1. 4-atom Sb cluster on TiN(111) capped by 1 ML NH occupying the N sites of the following layer, unreacted with the surface: RPBE (remark: the same calculation in r2SCAN+rVV10 missed its lab check; an idealized termination) energy of the heaped or upright form less the flat-lying form -1.45 eV
2. monoclinic hafnium(IV) oxide, C in an interstitial position (Cᵢ), charge -1, spin 1/2, about C1 symmetry, nucleus: O with 3 Hf at 2.03 to 2.15 Å, 2.65 Å from the atom with the most spin: HSE06 (remark: this charge is never the stable one) ¹⁷O hyperfine coupling (A_xx + A_yy + A_zz)/3 -14.4 MHz, b(¹⁷O) in A∥ = a + 2b -5.93 MHz, ¹⁷O quadrupolar coupling constant C_Q 1.10 MHz, quadrupolar asymmetry parameter η_Q 0.64, integrated spin magnetization in the atom's Voronoi volume 0.037 electrons, s-orbital spin population in the atom's PAW sphere 0.002 electrons